Simulation summary

diamond cubic Si, C–Te complex (C_Si–Te_Si), charge +1, spin 1/2, about C3v symmetry, nucleus: Te with 3 Si at 2.58 Å, part of the defect, 2.97 Å from the atom with the most spin by PBEsol on HSE06 geometries (remark: sensitive to the k-mesh; rough, as it's sensitive to the k-mesh; the isotropic part lacks core polarization; in a test radical the isotropic part was over 25% off the all-electron value) → Fermi contact hyperfine coupling of ¹²⁵Te -867 MHz, anisotropic ¹²⁵Te hyperfine constant b (A∥ = a + 2b) -10.8 MHz